DFT results

## trigonal MgZn3O4 in P3m1, Y_Mg, 1-in-4 replacement
DFT-LDA results
remark: doubtful: it includes the strain energy of another functional's geometry
substitution energy: -0.82 eV

## stannite Cu2HgSiTe4, Al_Si, 1-in-4 replacement
DFT (PBEsol) results
substitution energy: -0.85 eV